Crystal  Space group  System  Functional  Result
ordered W0.5Mo0.5STe  Pm  +1.6% strain along [010], no Poisson relaxation  PBE+D3(BJ)  mean distance to the nearest neighbour 2.523 Å; shortest distance from W to its first shell of neighbours 2.388 Å; longest distance from W to its first shell of neighbours 2.954 Å
vanadium titanium germanide V3Ti2Ge3  P63/mcm  lattice fixed to that of Hf3Ti2Ge3  PBEsol  mean distance to the nearest neighbour 2.623 Å; mean distance from the V site to its 15 nearest neighbours 3.124 Å
In2CN  P4/mmm  on the lattice of Zr2CN  PBE  mean distance to the nearest neighbour 2.325 Å; mean distance from the In site to its 6 nearest neighbours 2.327 Å
O2Si  P6222  +1% (0001) biaxial strain, out-of-plane dimension fixed  PBEsol  mean distance to the nearest neighbour 1.624 Å; shortest distance from O to its first shell of neighbours 1.624 Å; longest distance from O to its first shell of neighbours 1.624 Å
ordered Ta0.5Nb0.5C  P-6m2  +1.6% (0001) biaxial strain, out-of-plane dimension fixed  PBE  mean distance to the nearest neighbour 2.177 Å; shortest distance from C to its first shell of neighbours 2.177 Å; longest distance from C to its first shell of neighbours 2.213 Å
ordered Sn0.75Si0.25O2  R-3  +2.4% (0001) biaxial strain, out-of-plane dimension fixed  PBEsol  mean distance to the nearest neighbour 1.942 Å; shortest distance from Sn to its first shell of neighbours 2.052 Å; longest distance from Sn to its first shell of neighbours 2.207 Å
Cr4TiVC4  C2/m  on the lattice of Cr4HfVC4  PBE  mean distance to the nearest neighbour 2.000 Å; mean distance from the Ti site to its 6 nearest neighbours 2.166 Å
BrOSb  -  nanosheet  PBEsol  mean distance to the nearest neighbour 2.462 Å; height between the outermost atoms 6.452 Å; lattice constant a 3.833 Å; lattice constant b 4.174 Å; mean distance from the Sb site to its 4 nearest neighbours 2.301 Å
NiAs-type CrTe  P63/mmc  +2% uniaxial strain along [11-20], other dimensions held  r2SCAN  mean distance to the nearest neighbour 2.877 Å; shortest distance from Te to its first shell of neighbours 2.877 Å; longest distance from Te to its first shell of neighbours 2.905 Å
SrBa2F6  P-3m1  +3.38% shear strain between [0001] and [11-20]  PBEsol  mean distance to the nearest neighbour 2.551 Å; shortest distance from F to its first shell of neighbours 2.464 Å; longest distance from F to its first shell of neighbours 3.107 Å
Ge3Si2Sn  P3m1  +1% (0001) biaxial strain, out-of-plane dimension fixed  r2SCAN  mean distance to the nearest neighbour 2.443 Å; shortest distance from Si to its first shell of neighbours 2.391 Å; longest distance from Si to its first shell of neighbours 2.480 Å
ordered W0.5Mo0.5Te2  P21/m  strained +3% in shear between [010] and [001]  PBE+D3(BJ)  mean distance to the nearest neighbour 2.732 Å; shortest distance from Mo to its first shell of neighbours 2.700 Å; longest distance from Mo to its first shell of neighbours 2.874 Å
intermetallic Au3Ag2In2Sn2  Imm2  -2.25% (100) biaxial strain, out-of-plane dimension fixed  PBE  mean distance to the nearest neighbour 2.780 Å; shortest distance from Au to its first shell of neighbours 2.768 Å; longest distance from Au to its first shell of neighbours 2.866 Å
intermetallic PdNi6  R-3  strained +1.5% in shear between [1-100] and [0001]  PBE  mean distance to the nearest neighbour 2.480 Å; shortest distance from Pd to its first shell of neighbours 2.557 Å; longest distance from Pd to its first shell of neighbours 2.581 Å
Ag3Cu3N2  P-4m2  +1.5% uniaxial strain along [110], other dimensions held  PBE  mean distance to the nearest neighbour 2.016 Å; shortest distance from Cu to its first shell of neighbours 1.899 Å; longest distance from Cu to its first shell of neighbours 2.062 Å
barium cadmium phosphide BaCd2P2  P-3m1  +1% (11-20) biaxial strain, out-of-plane dimension fixed  PBE  mean distance to the nearest neighbour 2.815 Å; shortest distance from Ba to its first shell of neighbours 3.288 Å; longest distance from Ba to its first shell of neighbours 3.302 Å